crystal & symmetry & system & theory & surface formation energy [J/m2] \\
\hline
Cu3GaS4 & I-42m, #121 & (1 1 2) slab & r2SCAN & 0.63 \\
CrB-type ScGa & - & (0 1 0) slab & r2SCAN & 0.98 \\
eta2-CuAl & - & (2 0 -1) slab & r2SCAN & 1.50 \\
NiAs-type NbS & P63/mmc & (10-11) surface & r2SCAN & 0.97 \\
Ca4IrO6 & R-3c, #167 & (11-20) slab & r2SCAN+rVV10 & 1.16 \\
KAgBiCl5 & C2/c & (11-2) surface & r2SCAN & 0.13 \\
PaTiTc2 & Fm-3m, #225 & (1 0 0) slab & r2SCAN & 1.72 \\
NbSn2 & Fddd, #70 & (0 1 0) slab & r2SCAN & 1.18 \\